According to r2SCAN+U shifted to the HSE06 gap, W2O2(PO4)(P2O7) in P-1 has a calculated onset above band gap of 1.28 eV, an onset of direct absorption at 10 per μm of 4.31 eV, a direct absorption at 589 nm of 0.22 per μm and an efficiency of an ideal solar cell 0.5 μm thick by direct absorption of 7.3 %.
At the r2SCAN shifted to the HSE06 gap level, PbGa2O5 in Cmcm shows a calculated onset above band gap of 0.68 eV, an onset of direct absorption at 10 per μm of 3.43 eV, a direct absorption at 589 nm of 0.00 per μm and an efficiency of an ideal solar cell 0.5 μm thick by direct absorption of 4.7 %.
According to r2SCAN shifted to the HSE06 gap, Nb2Pd3S8 in Pbam has a calculated onset above band gap of 0.12 eV, an onset of direct absorption at 10 per μm of 1.70 eV, a direct absorption at 589 nm of 28 per μm and an efficiency of an ideal solar cell 0.5 μm thick by direct absorption of 29.4 %.
At the r2SCAN+rVV10 shifted to the HSE06 gap level, Ta3PoI7 in P3m1 shows a calculated onset above band gap of 0.11 eV, an onset of direct absorption at 10 per μm of 1.70 eV, a direct absorption at 589 nm of 17 per μm and an efficiency of an ideal solar cell 0.5 μm thick by direct absorption of 29.5 %.
According to r2SCAN shifted to the HSE06 gap + spin-orbit coupling, BaSr2Bi2 in P-3m1 has a calculated onset above band gap of 0.23 eV, an onset of direct absorption at 10 per μm of 1.61 eV, a direct absorption at 589 nm of 25 per μm and an efficiency of an ideal solar cell 0.5 μm thick by direct absorption of 26.7 %.
According to r2SCAN shifted to the HSE06 gap, YZn3N3 in P63/mmc has a calculated onset above band gap of 0.03 eV, an onset of direct absorption at 10 per μm of 3.25 eV, a direct absorption at 589 nm of 2.8 per μm and an efficiency of an ideal solar cell 0.5 μm thick by direct absorption of 24.2 %.
At the r2SCAN+U shifted to the HSE06 gap level, TlAcFe2O6 in Imm2 shows a calculated onset above band gap of 0.73 eV, an onset of direct absorption at 10 per μm of 2.76 eV, a direct absorption at 589 nm of 0.00 per μm and an efficiency of an ideal solar cell 0.5 μm thick by direct absorption of 9.7 %.
At the r2SCAN+rVV10 shifted to the HSE06 gap level, Ag2SnTeS2 in Imm2 shows a calculated onset above band gap of 0.06 eV, an onset of direct absorption at 10 per μm of 2.03 eV, a direct absorption at 589 nm of 11 per μm and an efficiency of an ideal solar cell 0.5 μm thick by direct absorption of 28.4 %.